Relaxed structures from a DFT study of the aqueous cleavage of the Si-O bond of SiF3-OSiH3 (a cluster model of SiO2) by acid hydrolysis with H3O⁺; 1 further explicit water

They can include metastable forms and fragments. Learned potentials proposed many of the starting structures.

The reactants' complex (3 F, 8 H, 3 O and 2 Si atoms, charge +1, singlet), relaxed in B3LYP-D4 in a continuum of water:
16
pbc="F F F"
F 1.627 1.703 -0.182
Si 0.495 1.789 0.924
F 1.082 1.195 2.271
F 0.282 3.339 1.196
O -0.856 1.122 0.475
Si -2.153 0.111 0.24
O 0.908 -1.127 -1.988
O 1.273 -1.203 0.416
H -3.375 0.864 0.588
H -1.989 -1.069 1.115
H -2.162 -0.286 -1.183
H 0.597 -0.23 -2.216
H 0.196 -1.743 -2.246
H 1.072 -1.189 -0.875
H 2.213 -1.348 0.619
H 0.789 -1.929 0.846

The products' complex (3 F, 8 H, 3 O and 2 Si atoms, charge +1, singlet), relaxed in B3LYP-D4 in a continuum of water:
16
pbc="F F F"
F 0.022 1.757 -0.829
Si -0.621 0.978 -2.043
F -0.27 1.749 -3.377
F -2.192 1.019 -1.887
O 0.656 -0.299 1.939
Si -0.915 0.276 2.137
O 1.57 -1.477 -0.092
O -0.022 -0.513 -2.008
H -1.531 -0.365 3.32
H -0.897 1.746 2.299
H -1.603 -0.123 0.894
H 1.02 -1.147 -0.862
H 2.497 -1.215 -0.255
H 1.23 -0.991 0.767
H -0.247 -1.196 -2.663
H 1.301 -0.201 2.66

The products' complex (3 F, 8 H, 3 O and 2 Si atoms, charge +1, singlet), relaxed in B3LYP-D4 in a continuum of water:
16
pbc="F F F"
F -0.145 2.108 -0.069
Si -0.395 1.17 1.199
F 0.682 0.099 1.692
F -1.724 1.479 2.029
O 0.035 -1.911 -0.916
Si 0.804 -1.85 -2.416
O 0.556 2.418 2.209
O -1.207 -0.102 0.265
H 0.674 -0.437 -2.824
H 2.221 -2.245 -2.259
H 0.117 -2.756 -3.362
H -0.012 -2.749 -0.425
H 0.836 2.192 3.117
H 0.273 3.353 2.211
H -0.681 -0.862 -0.238
H -2.033 0.094 -0.214

An intermediate (3 F, 8 H, 3 O and 2 Si atoms, charge +1, singlet), relaxed in B3LYP-D4 in a continuum of water:
16
pbc="F F F"
F 2.281 -1.281 0.197
Si 0.707 -1.326 -0.125
F -0.114 -2.642 0.305
F 0.917 -1.822 -1.684
O -0.133 0.044 -0.516
Si -0.835 0.442 -2.016
O 0.532 -0.741 1.717
O -0.293 2.089 1.058
H 0.231 0.727 -2.996
H -1.696 -0.676 -2.449
H -1.631 1.653 -1.73
H 1.125 -1.147 2.375
H -0.208 1.242 0.482
H -0.359 -0.724 2.112
H 0.52 2.185 1.595
H -1.045 1.976 1.675

An intermediate (3 F, 8 H, 3 O and 2 Si atoms, charge +1, singlet), relaxed in B3LYP-D4 in a continuum of water:
16
pbc="F F F"
F 0.755 1.204 1.34
Si 0.198 0.938 -0.15
F 1.505 1.573 -0.899
F -0.851 1.986 -0.766
O -1.344 0.196 0.819
Si -1.533 -0.036 2.521
O 1.967 -1.193 -2.686
O 0.373 -0.54 -0.868
H -0.409 -0.88 2.96
H -2.836 -0.716 2.646
H -1.533 1.289 3.166
H 1.877 -0.576 -3.44
H 2.888 -1.127 -2.363
H 1.309 -0.898 -1.919
H -2.142 0.053 0.275
H -0.223 -1.271 -0.635
